trigonal SnSiSSe₃ [P3m1]
functional: HSE06+D3(BJ)
calculated band gap E_g: 1.06 eV

rhombohedral Cd₂Hg₂ZnS₅ [R3m], (0001) in-plane biaxial strain of +1.5%
functional: GGA-PBEsol
calculated lowest direct band-gap energy E_dir: 0.187 eV

monoclinic Sc₃In₂YN₆ [P2/m]
functional: r²SCAN
remark: doubtful
direction-averaged hole mass m_h (harmonic mean): 0.681 m0

trigonal InAl₃P₃Sb [P3m1]
functional: TASK
direction-averaged hole mass m_h (harmonic mean): 0.307 m0

monoclinic Ir₄SbAs₃Te₄ [Cm]
functional: HSE
remark: doubtful
calculated band gap E_g: 0.52 eV

K2YO6Br [Fm-3m], on the lattice of K2YO6I
functional: HSE
calculated lowest direct band-gap energy E_dir: 2.056 eV

rhombohedral Mg₂Cd₃SeTe₄ [R3m], (10-10) in-plane biaxial strain of +0.8%
functional: r²SCAN
E_strained − E_unstrained: 0.817 meV atom⁻¹
average in-plane normal stress (+ tensile, − compressive): 0.489 GPa

MgBeAsH [P3m1]
functional: HSE
formation energy from the elements: -0.31 eV per atom

orthorhombic Ca₂SnO₄ [Pbam], (001) in-plane biaxial strain of +1.5%
functional: r²SCAN
lowest ω_opt(Γ) (< 0 if imaginary): 104.3 cm⁻¹

trigonal Y₂SSeH₂ [P-3m1]
functional: r²SCAN
remark: without LO-TO splitting
highest optical phonon frequency at Γ: 1140 cm⁻¹

MgLaPt2Al2 [P-3m1]
functional: r²SCAN
electron-phonon resistivity at 300 K: 29.7 micro-ohm cm

cubic ZrIrCoAl [F-43m]
functional: r²SCAN
lowest ω_opt(Γ) (< 0 if imaginary): 166.1 cm⁻¹

orthorhombic ZrIrPtAu [Pmmm]
functional: r²SCAN
formation energy from the elements: -0.75 eV per atom

orthorhombic VMoP₂ [Pmm2], superlattice with 1/1 periodicity
functional: PET-MAD-S 1.6 (machine-learned potential)
formation energy from the elements: -0.82 eV per atom

hexagonal InFeO₃, P = 3 GPa
functional: LDA (VWN)
remark: not the ground state
magnetic moment per atom: 0.55 μB per atom

RbK2NaBr4 [P2/m]
functional: MACE-MPA-0 (machine-learned potential)
average volume per atom: 36.5 Å³ per atom

trigonal MgYIr₂Ga₂ [P-3m1]
functional: r²SCAN
a: 4.316 Å
lattice parameter c: 6.548 Å
mass density: 10.02 g/cc
average nearest-neighbour interatomic distance: 2.646 Å

monoclinic InGa₃PSb₃ [Cm]
functional: HSE
calculated band gap E_g: 0.00 eV

tetragonal LuRh₂PtB [P4/mmm]
functional: HSE
density of states within about 0.2 eV of the Fermi energy: 0.039 states/eV per atom

orthorhombic AgBF₄ [Cmcm]
functional: HSE06+BSE
binding energy E_bind of the lowest momentum-direct exciton: 3.017 eV

hexagonal NbS [P-6m2], (10-10) in-plane biaxial strain of +2%
functional: MS-B86bl
density of states within about 0.2 eV of the Fermi energy: 0.639 states/eV per atom
mean Fermi velocity ⟨v_F⟩: 5.770 10⁵ m/s
E_strained − E_unstrained: 12.66 meV atom⁻¹
average in-plane normal stress (+ tensile, − compressive): 6.706 GPa

Li4NBr [R-3m]
functional: GGA-PBEsol
elastic stiffness coefficient c33: 73.94 GPa
elastic stiffness coefficient c44: 26.94 GPa
ν_H: 0.215
longitudinal sound velocity v_l (polycrystalline): 5.583 km/s
transverse wave speed c_T in a polycrystalline solid: 3.363 km/s
θ_D^el: 466.0 K

Sn3PtS6Se2 [P3m1], -1.2% uniaxial strain along [11-20]
functional: r2SCAN+D3(BJ)
lowest ω_opt(Γ) (< 0 if imaginary): 15.74 cm⁻¹

triclinic BaAlGaO₄ [P1]
functional: GGA-PBEsol
CBM effective mass: 0.40 m0